DFT results

When chalcopyrite cadmium tin phosphide is calculated with DFT-LDA, the enthalpy of formation is -0.1 eV/atom. In the lab, CdSnP2 (I-42d) shows a formation enthalpy of -89.8 kJ/mol, or -0.233 eV/atom.

When TaWMo (Amm2, No. 38) is calculated with GGA-PBEsol, the enthalpy of formation is -0.1 eV/atom.

We ran vdW-DF-C09 on a two-dimensional structure of Bi4Sb2Te2S7 (remark: doubtful: it includes the strain energy of another functional's geometry) and found that its enthalpy of formation is -0.3 eV/atom.

We ran DFT-LDA on tungsten disulfide (P6_3/mmc, No. 194) (remark: doubtful: it includes the strain energy of another functional's geometry) and found that its enthalpy of formation is -1.0 eV/atom. In the lab, WS2 (P63/mmc) shows a formation enthalpy of -259.4 kJ/mol (hexagonal, 298 K).